Computed values

formula	symmetry	case	theory	density of states within about 0.2 eV of the Fermi level [states/eV per atom]
(001)-oriented HfGa₂ surface	I4₁/amd	12.6 Å thick film	DFT (PBEsol)	0.318
cobalt aluminide (CoAl)	-	film, in (110) orientation,, ~10 Å thick, outermost Al replaced by Ti	DFT (PBEsol)	0.975
(11-20)-oriented Zr₂NC surface	R-3m	8.2 Å thick film	PW91	0.273
(10-10)-oriented AuCuSb₂ surface	P-3m1	7.4 Å thick film	DFT (PBEsol)	0.278